{"formula": "Hf-doped ZnO (P63mc, 1.39% of Zn sites substituted, 5.9×10²⁰ cm⁻³)", "case": "periodic array of neutral dopants, at the undoped r2SCAN lattice, no spin-orbit coupling", "xc": "DFT (r2SCAN)", "remark": "the same calculation in HSE06 missed its lab check", "band-filling shift of the absorption edge for as many electrons in the rigid bands of the dopant-free host [eV]": 1.353, "electron optical mass (pristine host, rigid-band model, same carrier concentration) [m0]": 0.470, "unscreened Drude plasma frequency of the pure host with equivalent rigid-band electron doping [eV]": 1.86}
{"formula": "amorphous Si3N4 with 4.3 NH2 and 4.3 NH per nm²", "case": "reaction N-H* + Hf(NMe2)4 → N-Hf(NMe2)3* + HNMe2 (Hf(NMe2)4 = tetrakis(dimethylamido)hafnium) at a full inhibitor layer of 1,2,4-triazole (bound by triazole + NH2* → C2H2N3* + NH3; 3.4 per nm²), 1.16 nm² cell", "xc": "r2SCAN+rVV10", "remark": "not checked against measurements; its edge-sharing tetrahedra may be unusually reactive; one patch of a glass that a learned potential made; the slab has a lower form", "reaction energy before product desorption, relative to the separated reactants [eV]": 0.02, "reaction energy from the separated reactants to the separated products [eV]": -0.40}
{"formula": "Al-doped ZnO (P63mc, 1.39% of Zn sites substituted, 5.9×10²⁰ cm⁻³)", "case": "periodic array of neutral dopants, at the undoped r2SCAN lattice, no spin-orbit coupling", "xc": "LAK on r2SCAN geometries", "remark": "the same calculation in HSE06 missed its lab check", "conductivity effective mass along c (pristine host, rigid-band model, same electron density) [m0]": 0.389, "optical mass tensor component normal to c for undoped host bands rigidly filled to the same electron density [m0]": 0.403}
{"formula": "Si(111), with one CH3 on each top Si atom", "case": "recoil ejection of Si(CH3) from the surface, kick along the outward normal to the group Si(CH3) as a whole, which has 3 Si-Si bonds to the surface and whose Si lies 2.30 Å below the highest atom, 1.15 nm² cell at 0 K", "xc": "r2SCAN molecular dynamics", "remark": "this method missed its lab check on differences between elements' cohesive energies; the threshold for a recoil of one of its atoms alone could be quite different", "minimum recoil energy for ejection [eV]": 8.56, "minimum recoil energy for ejection over the removal energy at frozen geometry": 1.29}
{"formula": "MoO(NH)(OH)* → MoO(NH)* + OH* on the Mo/N-terminated β-Mo2N(001) surface", "xc": "r2SCAN+rVV10//rev-vdW-DF2", "remark": "this method puts whole depositions too far uphill", "ΔE_rxn (species adsorbed separately) [eV]": -0.05}
{"formula": "reaction Rh(cod)* → Rh* + cod* on Rh(211)", "case": "cod: 1,5-cyclooctadiene", "xc": "harmonic transition-state theory on RPBE//rev-vdW-DF2", "remark": "DFT didn't follow the whole path", "decadic logarithm of the forward rate coefficient in s⁻¹ at 200 °C": -4.3, "decadic logarithm of the forward rate coefficient in s⁻¹ at 300 °C": -1.4, "decadic logarithm of the forward rate coefficient in s⁻¹ at 400 °C": 0.6, "common logarithm of the rate constant of the back reaction in s⁻¹ per site, at 300 °C and unit coverages": 1.2}
{"formula": "the reaction CoCp(CO)2* → Co(cyclo[CCHCHCHCH])(CO)2* + H* on Al/Co-terminated CoAl(110)", "xc": "harmonic transition-state theory on r2SCAN+rVV10//rev-vdW-DF2", "remark": "the same calculation in rev-vdW-DF2 missed its lab check on barriers; the program warned about an electronic state; it probably has a faster way to split; the slab's lower magnetic state isn't used", "decadic logarithm of the forward rate coefficient in s⁻¹ at 200 °C": 13.0, "decadic logarithm of the forward rate coefficient in s⁻¹ at 300 °C": 13.1, "decadic logarithm of the forward rate coefficient in s⁻¹ at 400 °C": 13.1}
{"formula": "ScZn12", "sg": "I4/mmm", "xc": "RPBE//rev-vdW-DF2", "remark": "not checked against measurements", "E_f [eV atom⁻¹]": -0.12}
{"formula": "amorphous InGa3Zn2O8 capped with amorphous Al2O3", "case": "Ga atom (bonded to 4 O at 1.83 to 1.90 Å; 5.6 Å into the amorphous InGa3Zn2O8 from the interface) in a stack", "xc": "hybrid DFT (HSE06)", "remark": "one small model of the interface", "ground-state IAO charge of Ga [e]": 1.10}
{"formula": "N dangling bond (backed by two Al and one Ga) with O in place of the N near the interface of SiO2 on the polar faces of Al0.25Ga0.75N", "case": "1.0 Å into the Al0.25Ga0.75N from interface 2, the N face, (000-1), of Al0.25Ga0.75N against SiO2", "xc": "DFT (r2SCAN)", "remark": "one site in one model; shallow levels aren't counted", "q (E_VBM ≤ EF ≤ E_CBM, Al0.25Ga0.75N) [e]": 0.00}
{"formula": "perovskite phase of BaZrO3", "case": "(001) film at +1% biaxial strain, space group Fmmm, pseudocubic axes a ≤ b, single domain at 0 K and fixed strain", "xc": "DFT-PBEsol", "remark": "not checked against measurements; its symmetry isn't settled", "average static dielectric constant": 66.5, "static relative permittivity along the film normal": 50.3, "static dielectric tensor component εaa": 66.3, "static κ along the b axis": 82.8, "static relative permittivity along the c axis": 50.3}
{"formula": "atomic nitrogen on bare m-HfO2(-111)", "case": "coverage 0.76 per nm²", "xc": "rev-vdW-DF2//r2SCAN+rVV10", "remark": "not checked against measurements; a bond of the surface opens", "adsorption energy, negative when adsorption is favourable [eV]": -2.31, "ΔE_ads relative to ½ N2(g) [eV]": 2.84}
{"formula": "Ag_i in amorphous Ti42Si8N50", "case": "relaxed from the largest voids, mean over sites", "xc": "PBEsol on r2SCAN geometries", "remark": "the same calculation in r2SCAN missed its lab check; a learned potential made the glass; the glass settled further at some sites; single hops understate the barrier to diffusion", "min Em (single hop) [eV]": 1.90, "insertion energy at the transition state of the easiest hop, with respect to bulk Ag [eV]": 2.70}
{"formula": "the aqueous cleavage of the Si-O bond of Si(CH2SiH3)(OH)2-OSiH3 (a cluster model of a low-k film or a silane's monolayer) by HF with H3O⁺", "case": "3 further explicit waters, etchant at 1 mol/L, its parts already together, associative path", "xc": "ωB97M-V/C-PCM//B3LYP-D4", "remark": "this method missed its lab check", "relative Gibbs energy of intermediate 4 (adduct, 25 °C, separated reactants taken as zero) [kJ mol⁻¹]": 44.2, "ΔG(separated reactants → product complex) at 25 °C [kJ mol⁻¹]": 7.9}
{"formula": "gaseous AlFBr2", "case": "name: dibromofluoroaluminium", "xc": "ωB97M-V//ωB97X-D3(BJ)", "energy change of the cation on relaxation from the neutral geometry [eV]": -0.52, "E(anion, optimized) − E(anion, neutral geometry) [eV]": -1.05}
{"formula": "solution-phase equilibrium C2H8N2 + [Co(C2H8N2)(H2O)4]²⁺ ⇌ [Co(C2H8N2)2(H2O)2]²⁺ + 2 H2O (solvent: water)", "case": "ligand, in any protonation state: ethylenediamine", "xc": "PBE0-D3(BJ)/SMD//B3LYP-D4 with 12 explicit outer waters", "remark": "the same calculation in ωB97M-V/SMD missed its lab check; the method's mean absolute error on like measurements is 2.2 log units; a structure keeps a stray imaginary mode", "log10 K_assoc at T = 25 °C": 9.0}
{"formula": "gas-phase reaction SiCl3(OH)⁻ → SiCl3⁻ + OH", "xc": "ωB97M-V//ωB97X-D3(BJ)", "remark": "not checked against measurements", "D(0 K) [eV]": 2.94}
{"formula": "non-crystalline SiO2 with 4.1 surface OH groups per square nanometer", "case": "reaction O-H* + acetone → O-(acetone·H)*, 1.45 nm² cell", "xc": "ωB97M-V//r2SCAN+rVV10", "remark": "not checked against measurements; one patch of a glass that a learned potential made; the slab has a lower form", "energy change from isolated reactants to adsorbed products, surface annealed [eV]": -0.62}
{"formula": "F-43m GaAs host with zinc incorporated at 3.12% of the gallium lattice positions (6.9×10²⁰ cm⁻³)", "case": "periodic array of neutral dopants, at the undoped r2SCAN lattice, no spin-orbit coupling", "xc": "TASK on r2SCAN geometries", "remark": "not checked against measurements", "valence-band shift ΔEv relative to the undoped crystal, aligned at the host cores [eV]": 0.085, "band-unfolding weight of the VBM state [%]": 98, "Zn character of the VBM [%]": 1.9, "conduction-band shift ΔEc relative to the undoped crystal, aligned at the host cores [eV]": 0.059, "unfolded weight at the conduction band edge Ec [%]": 96, "Zn-projected weight of the conduction-band edge [%]": 0.4}
{"formula": "clean (111) surface of platinum", "case": "tricarbonyl(trimethylenemethane)ruthenium adsorbed on a full inhibitor layer of aniline (bound by aniline → aniline*; 1.8 per nm²), less one molecule per cell,, 1.67 nm² cell", "xc": "r2SCAN+rVV10", "d_min(Ru_molecule–Pt_surface) [Å]": 2.57, "d_min(C_molecule–Pt_surface) [Å]": 1.99, "precursor Ru height relative to the top of the undisturbed layer (highest heavy atom) [Å]": -0.8, "net Bader charge of the adsorbed molecule [e]": -0.30}
{"formula": "electron-impact dissociative attachment of RuHCl2 gas forming RuCl2 and H⁻", "xc": "PBE0-D3(BJ)//ωB97X-D3(BJ)", "remark": "not checked against measurements", "thermochemical threshold at 0 K [eV]": 1.66}
{"formula": "SiO2 on Si(001) (model 3)", "case": "Si dangling bond (backed by two Si and one O) with added F (charge 0; 0.2 Å into the Si from the interface; nearest its centre are F at 0.8 Å, Si at 0.8 Å and O at 2.0 Å) in a stack", "xc": "PBEsol on HSE06 geometries", "remark": "atoms' shifts narrowly missed their lab check; one small model of the interface", "initial-state Si 2p XPS shift produced by the defect at a single atomic site 3.8 Å from its center [eV]": -0.01, "initial-state Si 2p XPS shift produced by the defect at a single atomic site 3.9 Å from its center [eV]": -0.06, "initial-state Si 2p XPS shift produced by the defect at a single atomic site 4.1 Å from its center [eV]": -0.04, "initial-state O 1s XPS shift produced by the defect at a single atomic site 4.3 Å from its center [eV]": -0.04, "initial-state Si 2p XPS shift produced by the defect at a single atomic site 4.3 Å from its center [eV]": 0.01, "initial-state Si 2p XPS shift produced by the defect at a single atomic site 4.4 Å from its center [eV]": 0.06}
{"formula": "WF6* + SiCl3* -> WF5* + SiCl3F* on Si-terminated tetragonal WSi2 (112)", "xc": "RPBE//rev-vdW-DF2", "remark": "this method puts whole depositions too far uphill", "ΔE_rxn (species adsorbed separately) [eV]": 0.17}
{"formula": "rutile titanium dioxide", "sg": "P42/mnm", "case": "tungsten substitutional on titanium, charge +1, spin 1/2, about D2h symmetry, nucleus: O with 1 W at 1.92 Å and 2 Ti at 2.05 Å, 1.92 Å from the atom with the most spin, mean of 2 alike", "xc": "DD-PBE0 on HSE06 geometries", "a_iso(¹⁷O) [MHz]": 1.57, "anisotropic part b of the ¹⁷O hyperfine interaction (A∥ = a_iso + 2b) [MHz]": 1.11, "¹⁷O NQCC [MHz]": 1.28, "atomic spin population (Voronoi partitioning) [electrons]": -0.005}